When a Ru atom (bonded to 4 O, and to 2 Al and 2 Ru of the surface) of intact adsorbed RuO4 on pristine RuAl (110) facet (at a coverage of 1.00/nm²) is calculated with RPBE ΔSCF on r2SCAN+rVV10 geometries (remark: not checked against measurements; partly dissociated, with a bond stretched by over 18%; at best metastable, as a reacted form is lower; less sure for a transition metal in a compound), the ΔBE(Ru 3d5/2) vs. Ru bonded to 4 O in gas-phase RuO4, after adding the work function Φ of the adsorbate-free surface is -10.74 eV.